DFT results

According to r2SCAN molecular dynamics, the recoil ejection of F from the surface of Si(100)-(2×1), with one F on each dimer atom (kick 50° from the outward normal at a random open azimuth to the F atom, which has 1 F-Si bond to the surface and is outermost, 1.18 nm² cell at 0 K, one trajectory after a recoil of 9.212 eV) has a maximum restoring force F_max on F of 3.95 eV/Å, a height gained by the fluorine atom at the force maximum of 0.39 Å, an ejection angle from the surface normal as the F clears the surface of 62 deg, a lateral kinetic energy of the F atom as it clears the surface of 2.09 eV, an E_kin of the slab at the instant the ejected F clears the surface of 0.45 eV and a largest substrate-atom displacement u_max at the instant the emitted F gets clear of 0.58 Å.